Relaxed structures from a DFT study of C on Si's site next to interstitial Li in SiO2 (P3221)

They can include metastable forms and reference structures, such as a clean host or a free molecule. Learned potentials proposed many of the starting structures, and made any amorphous part.

A periodic cell (CLiO96Si47, charge +1), relaxed in HSE06:
145
Lattice="-12.4556 4.3147 0 -2.4911 -12.9442 0 7.4733 4.3147 10.9336" pbc="T T T"
Si -13.653 -6.4 0.015
Si -3.699 -6.386 0.037
Si -6.178 -2.078 0.002
Si -8.745 -6.422 0.068
Si -1.136 -1.985 0.081
O -4.798 -10.427 0.711
O -2.275 -6.109 0.732
O -9.741 -1.816 0.675
O -4.74 -1.843 0.688
O -7.197 2.529 0.651
O -7.331 -6.13 0.776
O -12.292 -6.205 0.851
O 0.224 -1.632 0.91
O -12.229 -2.599 1.014
O -2.321 -11.173 1.088
O -4.789 -6.8 1.145
O -7.251 -2.515 1.126
O -4.748 1.758 1.103
O -9.691 1.947 1.104
O -9.816 -6.956 1.17
O -2.226 -2.505 1.152
Si -3.711 -10.818 1.803
Si -1.138 -6.549 1.782
Si -8.69 -2.265 1.812
Si -3.676 -2.276 1.81
Si -6.171 2.045 1.799
Si -11.203 -6.664 1.942
Si -6.211 -6.554 1.854
Si -11.043 2.209 1.9
O -9.186 -3.627 2.523
O -6.684 0.68 2.483
O -6.646 -7.931 2.562
O -1.604 -7.858 2.591
O -4.136 -3.62 2.557
O -11.676 -8.056 2.697
O -1.622 0.779 2.652
O -11.484 0.879 2.676
O -0.886 -5.324 2.796
O -3.527 -9.641 2.874
O -6.076 -5.375 2.945
O -8.592 -1.08 2.909
O -3.573 -1.063 2.885
O -6.018 3.186 2.93
O -11.014 -5.493 3.025
O 1.578 -0.908 3.058
Si -2.537 -8.627 3.645
Si -0.014 -4.28 3.639
Si -7.648 0.029 3.599
Si -2.68 0.013 3.644
Li -0.019 0.029 3.624
Si -7.579 -8.656 3.652
Si -10.07 -4.345 3.667
Si -5.099 -4.312 3.656
C -9.969 4.329 3.653
O 1.576 0.95 4.228
O -8.553 1.208 4.242
O -8.532 -7.58 4.377
O -11.008 -3.256 4.391
O -1.031 -3.253 4.358
O -6 -3.178 4.36
O -3.611 1.035 4.432
O -3.457 -7.599 4.46
O -1.576 -9.482 4.625
O -1.587 -0.72 4.621
O -9.214 3.76 4.628
O -4.169 -5.059 4.739
O -6.759 -0.67 4.748
O -4.118 3.591 4.74
O -9.098 -5.03 4.754
O 0.869 -5.029 4.751
Si -1.229 -2.094 5.446
Si 1.403 2.143 5.391
Si -8.739 2.353 5.357
Si -8.623 -6.393 5.467
Si -3.649 -6.379 5.497
Si 1.324 -6.39 5.482
Si -6.209 -2.011 5.451
Si -3.726 2.241 5.515
O -7.183 -6.131 6.135
O -2.23 -6.056 6.182
O -9.719 -1.804 6.199
O -4.803 -1.66 6.159
O 0.14 -1.75 6.203
O -2.29 2.404 6.223
O 2.772 2.422 6.159
O -7.362 2.628 6.154
O 2.618 -2.442 6.428
O 0.228 1.66 6.395
O -2.367 -2.503 6.479
O -4.702 -6.829 6.631
O 0.243 -6.823 6.594
O -7.233 -2.522 6.583
O -4.865 1.875 6.586
O -7.18 6.11 6.613
Si -3.753 -2.21 7.246
Si -6.15 -6.58 7.287
Si -1.174 -6.542 7.299
Si -8.645 -2.264 7.309
Si 1.262 -2.222 7.267
Si -1.126 1.964 7.252
Si 3.849 2.034 7.31
Si -6.288 2.167 7.288
O -4.258 -3.582 7.909
O -1.662 -7.901 8.006
O -9.107 -3.633 8.02
O 0.807 -3.58 7.999
O -1.544 0.608 8.023
O 3.357 0.687 8.033
O -6.748 0.805 8.016
O -4.154 4.997 7.975
O -0.923 3.15 8.322
O -6.064 -5.426 8.412
O -1.053 -5.384 8.408
O 3.953 -5.424 8.425
O -3.524 -1.1 8.382
O 1.453 -1.078 8.375
O 3.958 3.211 8.405
O -6.126 3.334 8.398
Si 2.393 -8.626 9.125
Si -5.1 -4.319 9.068
Si -0.125 -4.284 9.12
Si -7.587 0.006 9.139
Si -2.57 -0.026 9.107
Si 2.389 -0.005 9.122
Si -0.086 4.29 9.096
Si -5.095 4.353 9.113
O -3.503 1.132 9.712
O 1.43 -7.516 9.785
O -1.084 -3.211 9.841
O 1.425 1.079 9.819
O -1.066 5.346 9.835
O -6.01 -3.251 9.856
O 3.905 -3.277 9.91
O -5.895 5.513 9.896
O -4.077 -5.02 10.1
O 0.805 -4.993 10.23
O -6.599 -0.713 10.209
O 3.308 -0.721 10.23
O -4.175 3.604 10.2
O 0.844 3.606 10.221
O -1.774 -0.737 10.315
O 5.799 3.665 10.291
Si 1.268 -6.374 10.907
Si -3.673 2.234 10.871
Si -1.141 6.585 10.87

A periodic cell (CLiO96Si47, net moment 1 μB), relaxed in HSE06:
145
Lattice="-12.4556 4.3147 0 -2.4911 -12.9442 0 7.4733 4.3147 10.9336" pbc="T T T"
Si -3.706 -6.363 0.029
Si -1.206 -2.063 0.022
Si -6.15 -2.04 0.006
Si -13.68 -6.355 0.062
O -4.741 -10.453 0.715
O -12.226 -6.106 0.703
O -2.285 -6.108 0.741
O -7.291 -6.038 0.719
O -9.74 -1.83 0.711
O -7.234 2.532 0.657
O -12.238 2.551 0.707
O -4.751 -1.761 0.753
O -9.738 1.865 0.978
O -9.747 -6.847 1.089
O -4.797 -6.781 1.142
O -12.242 -2.543 1.09
O -7.236 -2.524 1.093
O -2.269 -2.501 1.143
O -4.757 1.841 1.109
O -2.253 -11.089 1.221
Si -11.157 -6.578 1.817
Si -1.188 -6.573 1.827
Si -6.222 -6.504 1.84
Si -8.649 -2.266 1.817
Si -11.13 2.048 1.764
Si -6.187 2.084 1.803
Si -3.707 -10.878 1.877
Si -3.679 -2.234 1.867
O -11.545 0.624 2.393
O -11.638 -7.941 2.523
O -6.691 -7.874 2.55
O -1.669 -7.939 2.539
O -9.117 -3.636 2.525
O -4.173 -3.611 2.543
O -6.659 0.724 2.53
O -1.676 0.701 2.578
O -11.011 -5.416 2.925
O -1.016 -5.411 2.929
O 1.495 -1.161 2.918
O -8.473 -1.123 2.946
O -6.071 3.255 2.903
O -3.608 -9.689 2.966
O -6.084 -5.346 2.963
O -3.528 -1.105 3.001
Si -7.618 -8.617 3.644
Si -10.076 -4.311 3.629
Si -0.052 -4.274 3.56
Si -10.054 4.266 3.64
Si -2.586 -8.655 3.654
Si -5.092 -4.29 3.673
Si -7.549 -0.01 3.66
Si -2.566 -0.025 3.724
O -0.915 -3.087 4.177
O -11.008 -3.188 4.31
O -8.56 -7.528 4.364
O -3.454 -7.545 4.429
O 1.447 1.028 4.356
O -8.509 1.054 4.391
O -3.53 1.082 4.399
O -5.93 -3.172 4.466
O -1.649 -9.396 4.729
O 0.865 -4.966 4.701
O -9.089 3.589 4.74
O -4.202 3.6 4.747
O -9.168 -5 4.768
O -4.163 -5.043 4.755
O -6.582 -0.683 4.776
O -1.611 -0.687 4.818
Si 1.295 -6.337 5.411
Si -8.684 -6.364 5.468
Si -3.707 -6.387 5.492
Si -1.044 -2.078 5.476
Si -8.597 2.246 5.479
Si 1.296 2.187 5.46
Si -3.672 2.262 5.48
Si -6.155 -2.022 5.566
O 0.492 -1.755 5.985
O -7.14 2.515 6.115
O -7.258 -6.093 6.162
O -9.78 -1.78 6.196
O 2.709 2.475 6.176
O -2.246 2.587 6.162
O -2.371 -5.988 6.33
O -4.791 -1.746 6.44
O 0.166 -6.805 6.471
O -4.795 -6.866 6.573
O -1.871 -2.674 6.638
O -7.294 -2.503 6.592
O 0.211 1.743 6.566
O -4.696 1.801 6.644
O -7.239 6.122 6.6
O 2.875 -2.488 6.683
Si 1.377 -2.217 7.238
Si -1.184 -6.562 7.287
Si -6.2 -6.539 7.286
Li -2.589 -4.058 7.314
Si -8.709 -2.237 7.308
Si -1.208 2.036 7.268
Si 3.785 2.044 7.293
Si -6.143 2.064 7.297
C -4.555 -1.957 7.754
O -1.777 0.687 7.936
O -1.627 -7.938 7.98
O 3.275 -7.92 8.008
O 0.878 -3.581 7.958
O -6.673 0.722 8.021
O 3.34 0.676 8.004
O -4.281 -3.297 8.061
O -4.189 5.085 8.055
O -6.012 -5.312 8.32
O -3.707 -1.104 8.311
O -1.034 -5.353 8.358
O 3.899 -5.393 8.416
O 1.426 -1.074 8.389
O -6.042 3.238 8.398
O -1.007 3.179 8.397
O 3.894 3.216 8.395
Si -2.706 -0.059 9.019
Si 2.352 -8.647 9.113
Si -0.03 -4.285 9.076
Si -5.155 -4.222 9.123
Si -7.61 0.014 9.129
Si 2.379 0.002 9.109
Si -5.105 4.314 9.137
Si -0.086 4.3 9.089
O -1.024 5.438 9.737
O 1.411 -7.568 9.843
O -3.577 1.048 9.809
O 1.473 1.133 9.813
O -0.99 -3.263 9.852
O 3.906 -3.224 9.868
O -6.055 5.372 9.884
O -6.136 -3.274 9.952
O -4.072 -4.97 10.059
O -1.759 -0.789 10.101
O 0.898 -5.036 10.154
O -6.676 -0.706 10.233
O 3.301 -0.695 10.232
O -4.139 3.585 10.199
O 0.836 3.643 10.233
O 5.793 3.592 10.203
Si -1.16 6.611 10.834
Si 1.315 -6.383 10.93
Si -1.208 -2.067 10.905
Si -3.683 2.216 10.918

A periodic cell (CLiO96Si47, charge -1), relaxed in HSE06:
145
Lattice="-12.4556 4.3147 0 -2.4911 -12.9442 0 7.4733 4.3147 10.9336" pbc="T T T"
Si -6.142 -10.694 0.001
Si -3.72 -6.369 0
Si -6.14 -2.034 0.026
Si -8.659 2.323 0.009
O -12.238 -6.154 0.642
O -2.31 -6.1 0.729
O -7.346 -6.001 0.746
O -9.758 -1.855 0.676
O -12.203 2.504 0.719
O -7.244 2.602 0.733
O -4.742 -10.469 0.756
O -4.746 -1.771 0.785
O -9.761 -6.909 1.097
O -4.835 -6.743 1.106
O -12.27 -2.523 1.083
O -7.246 -2.516 1.096
O -2.248 -2.51 1.102
O -9.689 1.759 1.116
O -4.767 1.842 1.09
O -2.243 -11.147 1.155
Si -11.188 -6.599 1.777
Si -1.219 -6.554 1.822
Si -6.242 -6.456 1.84
Si -8.67 -2.255 1.798
Si -11.116 2.02 1.806
Si -6.173 2.107 1.825
Si -3.66 -10.91 1.871
Si -3.636 -2.244 1.867
O -11.561 0.611 2.442
O -11.678 -7.926 2.539
O -9.116 -3.618 2.529
O -6.663 0.742 2.533
O -1.708 -7.899 2.556
O -6.674 -7.828 2.572
O -4.112 -3.621 2.554
O -1.628 0.688 2.617
O -11.017 -5.406 2.859
O -1.051 -5.394 2.923
O -6.082 -5.285 2.947
O 1.466 -1.156 2.941
O -8.533 -1.073 2.888
O -6 3.249 2.947
O -3.548 -9.724 2.964
O -3.471 -1.115 2.999
Si -10.08 -4.333 3.607
Si -0.078 -4.289 3.589
Si -7.6 0.015 3.629
Si -7.552 -8.614 3.677
Si -2.592 -8.646 3.675
Si -5.046 -4.284 3.687
Si -10.086 4.279 3.655
Si -2.528 -0.039 3.754
O -0.936 -3.104 4.213
O -11.012 -3.223 4.307
O -8.492 -7.555 4.438
O 1.425 1.044 4.39
O -8.546 1.092 4.365
O -3.506 1.057 4.434
O -3.509 -7.611 4.493
O -5.825 -3.136 4.494
O -1.596 -9.358 4.72
O -4.139 -5.103 4.726
O -9.165 -5.04 4.731
O 0.836 -5.008 4.714
O -6.673 -0.694 4.737
O -4.101 3.591 4.741
O -9.104 3.619 4.75
O -1.591 -0.706 4.863
Si 1.298 -6.374 5.413
Si -8.641 -6.355 5.5
Si -3.724 -6.413 5.546
Si -0.993 -2.09 5.514
Si -3.646 2.245 5.51
Si 1.339 2.235 5.467
Si -8.596 2.272 5.468
Si -6.152 -1.981 5.561
O 0.571 -1.76 5.94
O -7.123 2.542 6.068
O 2.775 2.51 6.143
O -7.238 -6.033 6.215
O -9.762 -1.805 6.168
O -2.224 2.519 6.217
O -2.336 -6.051 6.303
O -4.801 -1.481 6.357
O 0.193 -6.847 6.487
O -4.811 -6.853 6.64
O -7.283 -2.508 6.566
O 0.284 1.851 6.62
O -7.205 6.136 6.629
O -1.708 -2.695 6.737
O 2.92 -2.46 6.707
O -4.712 1.838 6.657
Li -2.774 -3.943 7.246
Si 1.408 -2.208 7.235
Si -1.158 -6.553 7.294
Si -8.691 -2.254 7.289
Si -6.18 2.069 7.287
Si -1.135 2.115 7.331
Si 3.811 2.064 7.294
Si -6.236 -6.601 7.36
C -4.717 -1.286 7.677
O -4.407 -3.944 7.834
O -3.506 -0.804 7.885
O -4.274 4.902 7.878
O -1.573 -7.908 8.043
O 3.281 -7.94 7.981
O 0.938 -3.568 7.972
O -6.754 0.731 7.968
O 3.324 0.698 7.979
O -1.552 0.798 8.141
O -0.967 -5.358 8.355
O 3.879 -5.415 8.404
O 1.413 -1.044 8.368
O -6.129 3.186 8.449
O 3.91 3.212 8.422
O -1.012 3.318 8.396
O -6.201 -5.653 8.651
Si -2.654 0.015 9.007
Si 2.384 -8.646 9.118
Si -5.204 -4.404 9.077
Si 0.007 -4.282 9.068
Si -7.618 -0.014 9.113
Si 2.377 0.018 9.092
Si -5.135 4.279 9.088
Si -0.059 4.372 9.142
O -6.162 -3.31 9.831
O -3.611 1.051 9.793
O 1.489 1.142 9.83
O -6.025 5.394 9.829
O -0.98 5.494 9.818
O 1.447 -7.566 9.851
O -0.941 -3.272 9.867
O 3.897 -3.249 9.866
O -1.876 -0.866 10.1
O 0.94 -5.03 10.155
O -6.707 -0.723 10.234
O 3.313 -0.7 10.187
O -4.158 3.586 10.172
O 5.829 3.604 10.211
O -4.238 -4.967 10.293
O 0.848 3.65 10.262
Si -6.206 -2.115 10.889
Si -1.239 -2.099 10.912
Si -3.714 2.221 10.901
Si 6.315 2.249 10.931

A periodic cell (CLiO96Si47, charge +1), relaxed in DD-r2SCAN (41.7% exact exchange):
145
Lattice="-12.2604 4.2471 0 -2.4521 -12.7414 0 7.3562 4.2471 10.7833" pbc="T T T"
Si -13.421 -6.278 0.022
Si -3.619 -6.258 0.032
Si -8.581 -6.297 0.059
Si -1.099 -1.93 0.078
O -4.66 -10.272 0.637
O -9.524 -1.789 0.631
O -4.608 -1.818 0.628
O -7.03 2.48 0.604
O -7.148 -6.03 0.71
O -2.176 -6.007 0.668
O -12.033 -6.114 0.792
O -11.983 2.652 0.855
O -11.974 -2.561 1.046
O -2.223 -10.994 1.133
O -7.077 -2.487 1.142
O -4.614 1.738 1.128
O -9.483 1.888 1.127
O -9.594 -6.84 1.19
O -4.648 -6.698 1.172
O -2.138 -2.466 1.175
Si -3.645 -10.68 1.774
Si -6.089 -6.481 1.821
Si -1.105 -6.481 1.755
Si -8.523 -2.259 1.787
Si -3.603 -2.272 1.779
Si -6.053 1.989 1.774
Si -10.998 -6.58 1.914
Si -10.849 2.151 1.875
O -6.584 0.626 2.415
O -6.562 -7.861 2.469
O -1.621 -7.803 2.485
O -9.044 -3.618 2.455
O -4.098 -3.618 2.472
O 0.916 -3.418 2.602
O -1.623 0.705 2.563
O -9.042 4.773 2.625
O -0.904 -5.308 2.821
O -3.524 -9.546 2.884
O -6 -5.349 2.949
O -8.46 -1.11 2.906
O -3.55 -1.101 2.885
O -5.952 3.098 2.927
O -10.858 -5.439 3.019
O 1.559 -0.936 3.05
Si -7.485 -8.516 3.594
Si -2.533 -8.504 3.586
Si -9.931 -4.272 3.618
Si -5.044 -4.252 3.603
Si -0.052 -4.217 3.6
Si -7.535 0.021 3.552
Si -2.672 0.004 3.59
Li -0.029 0.017 3.577
C -9.815 4.255 3.601
O 1.556 0.96 4.133
O -8.43 1.211 4.153
O -8.414 -7.403 4.264
O -10.857 -3.152 4.282
O -1.061 -3.17 4.268
O -5.936 -3.099 4.256
O -3.582 1.069 4.318
O -3.424 -7.435 4.353
O -1.574 -9.308 4.59
O -1.598 -0.673 4.606
O -9.067 3.73 4.593
O -8.981 -4.902 4.741
O -4.115 -4.93 4.716
O 0.834 -4.897 4.738
O -6.65 -0.622 4.72
O -4.081 3.586 4.714
Si 1.405 2.119 5.311
Si -8.569 2.331 5.283
Si -8.469 -6.268 5.392
Si -3.571 -6.254 5.422
Si 1.326 -6.263 5.407
Si -6.084 -1.965 5.374
Si -1.198 -2.044 5.383
Si -3.647 2.233 5.432
O -7.02 -6.036 6.02
O -4.654 -1.657 6.024
O 2.785 2.389 6.036
O -7.177 2.584 6.03
O -2.136 -5.964 6.056
O -9.504 -1.778 6.069
O 0.207 -1.725 6.054
O -2.194 2.371 6.079
O 0.281 1.615 6.341
O 2.648 -2.406 6.388
O 0.301 -6.72 6.545
O -7.055 -2.48 6.535
O -2.254 -2.465 6.479
O -4.723 1.838 6.538
O -4.575 -6.719 6.577
O -7.013 5.999 6.554
Si -1.091 1.903 7.144
Si -6.034 -6.502 7.189
Si -1.133 -6.469 7.196
Si -8.485 -2.253 7.208
Si -3.674 -2.205 7.162
Si 1.264 -2.215 7.159
Si 3.809 1.971 7.205
Si -6.16 2.105 7.189
O -1.65 -7.833 7.843
O -4.21 -3.574 7.774
O 0.765 -3.572 7.836
O -4.098 4.873 7.834
O -8.981 -3.618 7.873
O -1.557 0.547 7.861
O 3.284 0.622 7.871
O -6.647 0.742 7.867
O -0.929 3.049 8.246
O -5.988 -5.386 8.338
O -1.061 -5.353 8.335
O 3.872 -5.38 8.346
O -3.517 -1.122 8.32
O 1.403 -1.112 8.3
O 3.883 3.109 8.325
O -6.041 3.236 8.323
Si 2.333 -8.495 8.997
Si -5.048 -4.253 8.953
Si -0.147 -4.222 8.987
Si -7.488 0.005 9.013
Si -2.559 -0.028 8.981
Si 2.326 -0.009 8.989
Si -0.104 4.217 8.964
Si -5.03 4.283 8.993
O -3.463 1.156 9.546
O 1.376 -7.369 9.608
O 1.381 1.108 9.628
O -5.952 -3.16 9.684
O 3.822 -3.174 9.722
O -1.088 -3.125 9.664
O -1.065 5.303 9.651
O -5.824 5.466 9.719
O -4.042 -4.9 10.018
O 0.779 -4.876 10.116
O -6.52 -0.66 10.116
O 3.231 -0.66 10.131
O -4.121 3.591 10.11
O 0.814 3.593 10.116
O -1.756 -0.684 10.199
O 5.687 3.65 10.186
Si 1.266 -6.255 10.748
Si -3.589 2.221 10.728
Si -1.106 6.495 10.722
Si 1.296 2.222 10.776

A periodic cell (CLiO96Si47, net moment 1 μB), relaxed in DD-r2SCAN (41.7% exact exchange):
145
Lattice="-12.2604 4.2471 0 -2.4521 -12.7414 0 7.3562 4.2471 10.7833" pbc="T T T"
Si -3.629 -6.24 0.018
Si -6.037 -1.991 0.007
Si -1.167 -1.999 0.012
Si -13.453 -6.232 0.061
O -11.986 -6.01 0.647
O -11.984 2.508 0.639
O -7.067 2.487 0.609
O -4.614 -10.3 0.663
O -2.194 -6.012 0.678
O -7.12 -5.932 0.67
O -9.537 -1.786 0.658
O -4.621 -1.743 0.703
O -9.528 1.823 1.039
O -9.54 -6.729 1.112
O -11.995 -2.504 1.115
O -7.073 -2.487 1.121
O -4.629 1.799 1.135
O -2.165 -10.914 1.246
O -4.667 -6.676 1.157
O -2.17 -2.457 1.165
Si -10.947 2.001 1.748
Si -3.632 -10.738 1.85
Si -10.967 -6.493 1.786
Si -1.155 -6.491 1.797
Si -6.103 -6.419 1.811
Si -8.502 -2.249 1.79
Si -3.596 -2.225 1.84
Si -6.072 2.023 1.777
O -11.474 -7.856 2.441
O -9.005 -3.616 2.445
O -11.417 0.601 2.356
O -1.667 -7.858 2.458
O -6.606 -7.786 2.47
O -4.103 -3.604 2.472
O -1.664 0.639 2.506
O -6.573 0.666 2.458
O -10.871 -5.368 2.921
O -1.035 -5.363 2.924
O 1.43 -1.158 2.91
O -8.371 -1.142 2.943
O -5.995 3.161 2.897
O -3.576 -9.585 2.96
O -5.999 -5.298 2.956
O -3.497 -1.13 2.997
Si -0.102 -4.205 3.53
Si -7.522 -8.478 3.588
Si -2.579 -8.513 3.596
Si -9.949 -4.242 3.575
Si -5.025 -4.217 3.621
Si -7.463 -0.005 3.609
Si -9.927 4.215 3.584
Si -2.55 -0.027 3.673
O -0.968 -3.027 4.131
O -10.864 -3.099 4.212
O 1.401 1.08 4.247
O -8.454 -7.37 4.261
O -3.45 -7.373 4.294
O -5.849 -3.059 4.342
O -8.408 1.093 4.28
O -3.497 1.106 4.298
O -1.656 -9.182 4.714
O -9.043 -4.877 4.731
O -4.126 -4.91 4.748
O 0.812 -4.852 4.682
O -8.976 3.589 4.709
O -4.149 3.592 4.713
O -6.516 -0.619 4.756
O -1.612 -0.64 4.793
Si 1.291 -6.217 5.339
Si -3.635 -6.267 5.409
Si -8.533 -6.24 5.387
Si -1.041 -2.025 5.424
Si -8.46 2.243 5.396
Si 1.29 2.195 5.383
Si -3.602 2.254 5.401
Si -6.043 -1.962 5.483
O 0.502 -1.734 5.884
O -7.09 -6.001 6.028
O -6.997 2.481 5.998
O -2.166 2.549 6.042
O 2.719 2.456 6.05
O -9.563 -1.747 6.055
O -2.268 -5.912 6.184
O -4.674 -1.703 6.328
O 0.234 -6.71 6.444
O -4.662 -6.764 6.523
O -7.127 -2.483 6.531
O 0.26 1.723 6.512
O -7.076 6.032 6.544
O -1.82 -2.611 6.61
O 2.857 -2.445 6.608
O -4.586 1.781 6.577
Si 1.36 -2.208 7.138
Si -6.088 -6.47 7.178
Si -1.144 -6.486 7.191
Li -2.549 -4.007 7.229
Si -8.555 -2.231 7.196
Si -6.042 2.01 7.191
Si -1.174 1.985 7.166
Si 3.74 1.993 7.189
C -4.492 -1.95 7.634
O -1.625 -7.85 7.849
O 3.195 -7.843 7.846
O 0.861 -3.576 7.817
O -1.763 0.637 7.782
O 3.255 0.624 7.842
O -4.249 -3.287 7.914
O -6.587 0.662 7.86
O -4.15 4.945 7.886
O -5.948 -5.285 8.248
O 3.82 -5.358 8.331
O -1.044 -5.3 8.275
O -3.684 -1.127 8.27
O 1.374 -1.098 8.305
O -5.983 3.14 8.322
O -1.018 3.091 8.32
O 3.812 3.116 8.327
Si -2.683 -0.05 8.892
Si 2.289 -8.508 8.985
Si -5.11 -4.166 9.003
Si -0.052 -4.214 8.953
Si -7.515 0.01 8.994
Si 2.313 0.001 8.976
Si -5.06 4.247 9.004
Si -0.114 4.23 8.973
O -3.538 1.091 9.627
O 1.424 1.152 9.639
O -1.042 5.379 9.583
O 1.36 -7.399 9.656
O -0.998 -3.161 9.673
O 3.821 -3.134 9.683
O -5.992 5.346 9.687
O -6.078 -3.184 9.778
O -4.045 -4.863 9.974
O -1.747 -0.717 10.007
O 0.855 -4.909 10.067
O -6.59 -0.651 10.125
O 3.231 -0.641 10.118
O -4.111 3.582 10.104
O 0.802 3.622 10.134
O 5.681 3.596 10.107
Si -1.133 6.519 10.702
Si 1.309 -6.263 10.78
Si -1.17 -2 10.753
Si -3.611 2.213 10.765

A periodic cell (CLiO96Si47, charge -1), relaxed in DD-r2SCAN (41.7% exact exchange):
145
Lattice="-12.2604 4.2471 0 -2.4521 -12.7414 0 7.3562 4.2471 10.7833" pbc="T T T"
Si -6.041 -10.514 0.007
Si -6.035 -1.981 0.029
Si -8.52 2.306 0.014
O -12 -6.067 0.574
O -9.555 -1.816 0.625
O -4.621 -10.326 0.705
O -2.22 -5.999 0.655
O -7.172 -5.917 0.701
O -4.623 -1.743 0.732
O -11.967 2.466 0.664
O -7.088 2.558 0.686
O -9.561 -6.804 1.119
O -4.699 -6.646 1.138
O -12.026 -2.485 1.094
O -7.085 -2.48 1.13
O -2.163 -2.476 1.124
O -9.497 1.731 1.145
O -4.649 1.802 1.126
O -2.158 -10.976 1.176
Si -11.007 -6.522 1.739
Si -3.588 -10.775 1.844
Si -1.188 -6.474 1.779
Si -6.123 -6.391 1.819
Si -8.526 -2.244 1.774
Si -3.567 -2.237 1.839
Si -10.939 1.971 1.783
Si -6.073 2.044 1.805
O -9.006 -3.61 2.447
O -11.42 0.572 2.383
O -11.525 -7.849 2.452
O -6.59 -7.764 2.495
O -1.712 -7.821 2.455
O -4.072 -3.616 2.471
O -1.618 0.618 2.546
O -6.592 0.683 2.466
O -10.887 -5.364 2.848
O -1.069 -5.351 2.909
O 1.405 -1.169 2.935
O -8.438 -1.102 2.893
O -5.945 3.153 2.949
O -3.515 -9.626 2.96
O -6.008 -5.258 2.951
O -3.444 -1.148 2.999
Si -9.963 -4.269 3.549
Si -0.122 -4.223 3.54
Si -7.466 -8.484 3.627
Si -2.581 -8.508 3.607
Si -4.992 -4.22 3.632
Si -7.522 0.013 3.586
Si -9.963 4.219 3.599
Si -2.514 -0.049 3.705
O -0.971 -3.029 4.131
O -10.878 -3.131 4.195
O -8.388 -7.392 4.334
O -8.45 1.121 4.269
O -3.474 1.072 4.334
O 1.374 1.083 4.283
O -3.495 -7.441 4.358
O -5.767 -3.039 4.366
O -1.592 -9.147 4.688
O -4.096 -4.968 4.711
O -9.062 -4.919 4.702
O 0.778 -4.891 4.688
O -6.612 -0.64 4.725
O -8.988 3.615 4.715
O -4.065 3.571 4.716
O -1.594 -0.665 4.841
Si 1.281 -6.255 5.331
Si -8.502 -6.23 5.423
Si -0.983 -2.048 5.442
Si -3.583 2.224 5.435
Si 1.334 2.241 5.382
Si -8.461 2.269 5.39
Si -3.66 -6.297 5.46
Si -6.061 -1.94 5.481
O 0.58 -1.744 5.835
O -9.567 -1.774 6.029
O -6.983 2.511 5.953
O 2.783 2.482 6.011
O -7.086 -5.934 6.092
O -2.152 2.475 6.1
O -2.256 -5.976 6.173
O -4.71 -1.477 6.265
O 0.243 -6.755 6.44
O -7.143 -2.504 6.498
O -4.698 -6.769 6.57
O 2.9 -2.408 6.637
O -4.61 1.792 6.592
O 0.332 1.844 6.56
O -7.052 6.036 6.576
O -1.645 -2.674 6.671
Si 1.385 -2.199 7.134
Si -6.128 -6.519 7.248
Si -1.127 -6.483 7.194
Li -2.71 -3.91 7.173
Si -8.557 -2.252 7.177
Si -6.081 2.016 7.181
Si 3.756 2.008 7.189
Si -1.1 2.063 7.23
C -4.657 -1.296 7.576
O -4.348 -3.918 7.716
O -4.234 4.797 7.735
O 3.18 -7.862 7.825
O 0.925 -3.567 7.832
O -3.455 -0.858 7.829
O 3.229 0.644 7.819
O -6.682 0.684 7.815
O -1.574 -7.833 7.905
O -1.519 0.735 7.986
O 3.79 -5.379 8.311
O -0.977 -5.314 8.272
O 1.345 -1.067 8.281
O 3.811 3.11 8.347
O -1.032 3.226 8.325
O -6.056 3.101 8.356
O -6.12 -5.595 8.544
Si -0.015 -4.218 8.942
Si -2.614 0.014 8.887
Si 2.304 -8.515 8.991
Si -5.152 -4.339 8.954
Si -7.532 -0.02 8.977
Si 2.297 0.017 8.959
Si -5.086 4.218 8.957
Si -0.092 4.302 9.024
O -3.562 1.086 9.607
O -5.969 5.35 9.649
O -1 5.447 9.648
O 1.379 -7.411 9.675
O -6.112 -3.239 9.661
O -0.956 -3.178 9.683
O 3.8 -3.171 9.691
O 1.43 1.165 9.655
O -1.855 -0.797 10.027
O 0.894 -4.911 10.067
O -6.624 -0.684 10.112
O 3.223 -0.655 10.074
O -4.118 3.579 10.063
O 5.706 3.592 10.106
O -4.206 -4.856 10.189
O 0.802 3.634 10.171
Si -6.103 -2.069 10.731
Si -3.637 2.215 10.741
Si -1.202 -2.047 10.767
Si 3.705 -2.004 10.775
Si 6.224 2.237 10.775
